First-principles data

monoclinic HfO2(-111), initially bare, with O replaced by 2 F at 1.5 per nm², recoil ejection of HfF from the surface, outward-normal kick to the whole HfF group incl. shared ligands, 6 Hf-O and 1 F-Hf bonds to the surface, Hf 1.93 Å below the highest atom, 1.31 nm² cell, 0 K, one trajectory, 25.41 eV recoil, departing fragment = kicked atoms plus ligands that stayed on them, minus any that broke away by r²SCAN molecular dynamics → m_sph of the departing fragment at t = 10.3 fs 0.00 Bohr magnetons, m_sph of the departing fragment at t = 21.68 fs 0.00 Bohr magnetons, m_sph of the departing fragment at t = 33.74 fs 0.00 Bohr magnetons, m_sph of the departing fragment at t = 46.84 fs 0.00 Bohr magnetons, m_sph of the departing fragment at t = 59.18 fs 0.00 Bohr magnetons, m_sph of the departing fragment at t = 73.9 fs 0.00 Bohr magnetons
Ga-Zn-O in the amorphous phase (Ga:Zn at. ratio 5:1), O atom (bonded to 2 Ga and 1 Zn; 3.01 Å from the defect) at an O vacancy with one H 2.4 Å away (charge -1; as H on metal; the missing O was bonded to 3 Ga; the metals nearest to the vacant site are Ga at 1.5 Å, Ga at 1.7 Å, Ga at 2.1 Å, Ga at 3.1 Å and Zn at 3.4 Å) by r²SCAN (remark: such values missed their lab check; a learned potential made the glass; metals trap two of the electrons; the sign means little, as η is near 1) → nuclear quadrupole coupling constant C_Q of ¹⁷O 5.08 MHz, quadrupolar asymmetry 0.90